Calculated properties

Task: estimate the r2SCAN's harmonic phonons result for Al1 Ga1 O3 (R3c).
Answer: zero-point shift of the gap at a fixed lattice, with r2SCAN's phonons -536 meV and shift of the gap at 300 K at a fixed lattice, with r2SCAN's phonons -607 meV